When the gas-phase dissociative electron attachment e⁻ + WF6(PMe3) → WF5(PMe3) + F⁻ is calculated with PBE0-D3(BJ)//ωB97X-D3(BJ) (remark: not checked against measurements), the thermochemical threshold at 0 K is 0.69 eV.
When dissociative ionization of gaseous SnH2Cl2 into SnH2Cl + Cl⁺ + 2 e⁻ by electron impact is calculated with PBE0-D3(BJ)//ωB97X-D3(BJ) (remark: not checked against measurements), the thermochemical threshold at 0 K is 16.82 eV.
When the gas-phase ion-pair formation e⁻ + GaMe2(NH3) → GaMe(NH3)⁺ + CH3⁻ + e⁻ is calculated with PBE0-D3(BJ)//ωB97X-D3(BJ) (remark: not checked against measurements), the thermochemical threshold at 0 K is 8.29 eV.
We ran CCSD(T)//ωB97X-D3(BJ) on the gas-phase dissociative electron attachment e⁻ + SeH(SMe) → SeH + SMe⁻ (remark: not checked against measurements) and found that its thermochemical threshold at 0 K is 0.50 eV.
When the gas-phase dissociative electron attachment e⁻ + n-C3F7I → CF3CF2CFI⁻ + F (parent molecule: heptafluoro-1-iodopropane) is calculated with PBE0-D3(BJ)//ωB97X-D3(BJ) (remark: not checked against measurements), the thermochemical threshold at 0 K is 2.50 eV.
We ran ωB97M-V//ωB97X-D3(BJ) on the gas-phase dissociative ionization e⁻ + Fe(CO)4(NH3) → Fe(CO)3(NH3) + CO⁺ + 2 e⁻ (remark: not checked against measurements; the double hybrid and the other functionals disagree) and found that its thermochemical threshold at 0 K is 15.15 eV.
We ran CCSD(T)//ωB97X-D3(BJ) on the capture of a free electron by vapor-phase Co(CO)2 with dissociation to Co(CO)⁻ + CO (remark: not checked against measurements) and found that its thermochemical threshold at 0 K is 0.97 eV.
We ran PBE0-D3(BJ)//ωB97X-D3(BJ) on the gas-phase dissociative electron attachment e⁻ + ZnMe(OEt) → ZnMe + OEt⁻ (remark: not checked against measurements) and found that its thermochemical threshold at 0 K is 2.03 eV.
We ran CCSD(T)//ωB97X-D3(BJ) on the gas-phase ion-pair formation e⁻ + AlBr3(SMe2) → AlBr3⁻ + Me2S⁺ + e⁻ (remark: not checked against measurements) and found that its thermochemical threshold at 0 K is 8.36 eV.
We ran ωB97M-V//ωB97X-D3(BJ) on NiF⁺ formation from gas-phase NiF2 (e⁻ + NiF2 → NiF⁺ + F + 2e⁻) (remark: not checked against measurements) and found that its thermochemical threshold at 0 K is 14.24 eV.
When the gas-phase dissociative ionization e⁻ + B(OEt)2 → B(OEt)⁺ + OEt + 2 e⁻ is calculated with CCSD(T)//ωB97X-D3(BJ) (remark: not checked against measurements; a structure keeps a stray imaginary mode), the thermochemical threshold at 0 K is 12.38 eV.
When the gas-phase DEA reaction WHCl2 + e⁻ → WCl2 + H⁻ is calculated with ωB97M-V//ωB97X-D3(BJ) (remark: not checked against measurements; a ground state's spin is unsure), the thermochemical threshold at 0 K is 2.24 eV.
When the polar dissociation of an isolated Pd(O2CH)2 molecule to Pd(O2CH)⁺ and O2CH⁻ by electron impact is calculated with ωB97M-V//ωB97X-D3(BJ) (remark: not checked against measurements), the thermochemical threshold at 0 K is 8.91 eV.
We ran CCSD(T)//ωB97X-D3(BJ) on the gas-phase dissociative ionization e⁻ + BFCl → BF⁺ + Cl + 2 e⁻ (remark: not checked against measurements) and found that its thermochemical threshold at 0 K is 13.81 eV.
We ran ωB97M-V//ωB97X-D3(BJ) on H⁻ formation from gaseous GeH2(SiH3) by electron-induced ion-pair dissociation, leaving a rearranged GeH(SiH3)⁺ fragment (remark: not checked against measurements) and found that its thermochemical threshold at 0 K is 9.64 eV.
We ran B2GP-PLYP-D3(BJ)//ωB97X-D3(BJ) on the gas-phase dissociative electron attachment e⁻ + GeMeF3 → GeMeF2⁻ + F (remark: not checked against measurements) and found that its thermochemical threshold at 0 K is 3.08 eV.
We ran B2GP-PLYP-D3(BJ)//ωB97X-D3(BJ) on the gas-phase dissociative ionization e⁻ + Si(nBu)F3 → SiF3 + nBu⁺ (rearranged) + 2 e⁻ (remark: not checked against measurements) and found that its thermochemical threshold at 0 K is 11.19 eV.
We ran B2GP-PLYP-D3(BJ)//ωB97X-D3(BJ) on the gas-phase dissociative ionization e⁻ + BH3(thf) → BH3⁺ + THF + 2 e⁻ (thf: tetrahydrofuran) (remark: not checked against measurements) and found that its thermochemical threshold at 0 K is 12.67 eV.
We ran ωB97M-V//ωB97X-D3(BJ) on the gas-phase ion-pair formation e⁻ + n-C3F7 → C2F4⁺ + CF3⁻ + e⁻ (parent molecule: heptafluoropropyl radical) (remark: not checked against measurements) and found that its thermochemical threshold at 0 K is 9.73 eV.
When the gas-phase DEA reaction TaCl(NH2) + e⁻ → Ta(NH2) + Cl⁻ is calculated with ωB97M-V//ωB97X-D3(BJ) (remark: not checked against measurements; a ground state's spin is unsure; spin-contaminated), the thermochemical threshold at 0 K is 1.43 eV.
We ran ωB97M-V//ωB97X-D3(BJ) on dissociative ionization of gaseous CCl2I2 into CClI2 + Cl⁺ + 2 e⁻ by electron impact and found that its thermochemical threshold at 0 K is 15.86 eV.
We ran PBE0-D3(BJ)//ωB97X-D3(BJ) on the gas-phase dissociative ionization e⁻ + Ru(CO)3(thf) → Ru(CO)2(thf) + CO⁺ + 2 e⁻ (thf: tetrahydrofuran) (remark: not checked against measurements) and found that its thermochemical threshold at 0 K is 15.70 eV.
When the gas-phase dissociative ionization e⁻ + GaMe2(OPh) → GaMe2⁺ + OPh + 2 e⁻ is calculated with PBE0-D3(BJ)//ωB97X-D3(BJ) (remark: not checked against measurements), the thermochemical threshold at 0 K is 9.24 eV.
When the gas-phase DEA reaction SbClBr2 + e⁻ → SbClBr + Br⁻ is calculated with B2GP-PLYP-D3(BJ)//ωB97X-D3(BJ) (remark: not checked against measurements), the thermochemical threshold at 0 K is -0.47 eV.
When the gas-phase dissociative ionization e⁻ + La(OMe)3 → La(OMe)2 + OCH3⁺ (rearranged) + 2 e⁻ is calculated with B2GP-PLYP-D3(BJ)//ωB97X-D3(BJ) (remark: not checked against measurements), the thermochemical threshold at 0 K is 11.77 eV.
We ran ωB97M-V//ωB97X-D3(BJ) on HCO⁺ formation from gas-phase HCOF (e⁻ + HCOF → HCO⁺ + F + 2e⁻) (remark: not checked against measurements) and found that its thermochemical threshold at 0 K is 13.35 eV.
When the gas-phase dissociative ionization e⁻ + TiF4(thf) → TiF4⁺ + THF + 2 e⁻ (thf: tetrahydrofuran) is calculated with r²SCAN-D4//ωB97X-D3(BJ) (remark: not checked against measurements), the thermochemical threshold at 0 K is 15.05 eV.
When the gas-phase dissociative ionization e⁻ + SiEtF2 → SiF2 + C2H5⁺ + 2 e⁻ is calculated with PBE0-D3(BJ)//ωB97X-D3(BJ) (remark: not checked against measurements), the thermochemical threshold at 0 K is 9.91 eV.
We ran r²SCAN-D4//ωB97X-D3(BJ) on the gas-phase dissociative electron attachment e⁻ + TiCpBr → TiCp⁻ + Br (remark: not checked against measurements; a ground state's spin is unsure; an electronic state is unsure) and found that its thermochemical threshold at 0 K is 4.54 eV.
When the gas-phase dissociative electron attachment e⁻ + SbH2Me → SbHMe⁻ + H is calculated with r²SCAN-D4//ωB97X-D3(BJ) (remark: not checked against measurements), the thermochemical threshold at 0 K is 1.73 eV.
When the gas-phase DEA reaction SiClBrI2 + e⁻ → SiBrI2 + Cl⁻ is calculated with B2GP-PLYP-D3(BJ)//ωB97X-D3(BJ) (remark: not checked against measurements), the thermochemical threshold at 0 K is 0.77 eV.
When the gas-phase dissociative ionization e⁻ + TaCl3(OiPr) → TaCl2(OiPr) + Cl⁺ + 2 e⁻ is calculated with B2GP-PLYP-D3(BJ)//ωB97X-D3(BJ) (remark: not checked against measurements), the thermochemical threshold at 0 K is 17.22 eV.